DFT results

Q: What does B3LYP-D4/C-PCM give for the third intermediate in the aqueous cleavage of the Si-N bond of Si(OH)3-NHCH3 (a cluster model of SiCN) by OH⁻ (3 further explicit waters, etchant at 1 mol/L, associative path; at this point: adduct)?
A: The r(Si–N_leaving) is 2.079 Å.

Q: What does B3LYP-D4/C-PCM give for the first transition state in the aqueous cleavage of the Si-N bond of Si(NHSiH3)3-NH2 (a cluster model of silicon nitride) by water (helped by H2PO4⁻) (3 further explicit waters, etchant at 1 mol/L, associative path; at this point: Si-O forms and H transfer)?
A: The r(Si–N_leaving) is 1.880 Å, the imaginary frequency magnitude is 609 cm⁻¹, the Si···O distance for the bond being formed is 1.979 Å and the forming bond–leaving group bond angle is 80 deg.